Computed values

When tetragonal VPbO₃ (spins alternating (110) planes) is calculated with SCAN, the maximum atom-resolved spin moment is 0.968 Bohr magnetons.
When VTl₅F₈ (R3̄m, no. 166) is calculated with PBE+U, the maximum atom-resolved spin moment is 1.900 Bohr magnetons.